Computed values

ordered Cd0.75Zn0.25S0.5Se0.5 (Pm), (001) biaxial strain, ε = -2.4% by SevenNet-0 (machine-learned potential) -> volume 25.7 Å³/atom
AlO3V (Pm-3m) by DFT-PBEsol -> energy of formation -1.88 eV/atom
CoIr (R-3m) by DFT-PBEsol (remark: not the ground state; doubtful) -> lattice constant c 12.41 Å
W2Se3S (Cm), -1.5% biaxial strain in the (100) plane by PBE+D3(BJ) -> theoretical band gap 0.91 eV
AgK3O2 (Pn-3m), P = 4 GPa by HSE06@PBE -> theoretical band gap 1.54 eV
Tl3VSe4 (I-43m), -1.5% biaxial strain in the (001) plane by DFT-PBEsol -> energy relative to the unstrained cell 2.745 meV/atom, mean in-plane stress, positive in tension -0.936 GPa
Ni2Ge (P63/mmc) by revPBE -> volume 12.2 Å³/atom
ordered Ta1.5Nb0.5O5 (Pm), +1.5% axial strain along [001] at fixed cross-section by DFT-PBE -> mean distance to the nearest neighbour 1.945 Å, shortest distance from O to its first shell of neighbours 1.873 Å, longest distance from O to its first shell of neighbours 2.248 Å